formula, symmetry, system, theory, volume [Å³/atom]
ordered Ga₀.₇₅Al₀.₂₅Se₀.₆₂₅S₀.₃₇₅, No. 156, at a pressure of 3 GPa, PET-MAD-S 1.6+D3(BJ) (machine-learned potential), 21.7
Ba₃Sc₂Cr₂As₂O₅, No. 139, biaxially strained by -1% in the (100) plane, PET-OMat-S (machine-learned potential), 17.9